Simulation summary

(110)-oriented silicon in which every top surface atom carries one H atom, etch step (*Si)(*SiH)SiCl2 + Cl2(g) → (*SiH)SiCl3 + *SiCl (Cl2 breaking the Si-Si back bond; once the site has reacted with 1 HCl), 1.25 nm² cell by r²SCAN+rVV10 (remark: so low a frequency is only rough) -> ν<sub>imag</sub>(TS) (lower bound) 81 cm^-1
amorphous SiO<sub>2</sub> with 4.1 OH groups per square nanometer, reaction O-H* + Si(OMe)4 → O-Si(OMe)3* + MeOH (first ligand exchange), 1.45 nm² cell by r²SCAN+rVV10 (remark: one patch of a glass that a learned potential made) -> lower bound on the imaginary vibrational wavenumber of the transition state 906 cm^-1